First-principles data

With Meep, on r²SCAN+rVV10, we obtain for In4S8Sb in F-43m, No. 216 a wire-grid ER (193 nm) of 26.5 dB and a transmittance of the wire-grid polarizer at 193 nm of 29 %.
With Meep, on r²SCAN, we obtain for O12Ru2Tb5 in C2/m, No. 12 (gap: own, wavelength: 193, period: 100, width: 30, height: 150) a wire-grid ER (193 nm) of 30.2 dB and a transmittance of the wire-grid polarizer at 193 nm of 26 %.
Calculations on AgPb4 in Ccce, No. 68 with Meep, on r²SCAN yield a wire-grid ER (193 nm) of 3.3 dB and a transmittance of the wire-grid polarizer at 193 nm of 23 %.
Calculations on KNiO4Sb in Cm, No. 8 with Meep, on r²SCAN+U with the gap of HSE06 yield a wire-grid ER (193 nm) of 11.6 dB and a transmittance of the wire-grid polarizer at 193 nm of 51 %.
With Meep, on r²SCAN, we obtain for Al15Au3Cu2La5 in I4mm, No. 107 a wire-grid ER (193 nm) of 10.5 dB and a transmittance of the wire-grid polarizer at 193 nm of 27 %.
Calculations on YCu2Sn2 in P4/nmm with Meep, on r²SCAN yield a wire-grid ER (193 nm) of 13.9 dB and a transmittance of the wire-grid polarizer at 193 nm of 29 %.
Calculations on CrMgO10Si4 in P4/ncc, No. 130 with Meep, on r²SCAN+U with the gap of HSE06 yield a wire-grid ER (193 nm) of 2.0 dB and a transmittance of the wire-grid polarizer at 193 nm of 84 %.
Calculations on C in Fd-3m with Meep, on r²SCAN with the gap of HSE06 yield a wire-grid ER (193 nm) of -0.1 dB and a transmittance of the wire-grid polarizer at 193 nm of 95 %.
Calculations on Cu2InSn2 in P4/nmm with Meep, on r²SCAN yield a wire-grid ER (193 nm) of 6.2 dB and a transmittance of the wire-grid polarizer at 193 nm of 26 %.
With Meep, on r²SCAN, we obtain for Bi2Sc3Te in C2/m, No. 12 a wire-grid ER (193 nm) of 19.1 dB and a transmittance of the wire-grid polarizer at 193 nm of 28 %.
Calculations on tetragonal SrC2 in I4/mmm with Meep, on r²SCAN with the gap of HSE06 yield a wire-grid ER (193 nm) of 17.6 dB and a transmittance of the wire-grid polarizer at 193 nm of 41 %.
With Meep, on r²SCAN, we obtain for AlNa2Zn2 in Immm, No. 71 a wire-grid ER (193 nm) of 0.2 dB and a transmittance of the wire-grid polarizer at 193 nm of 20 %.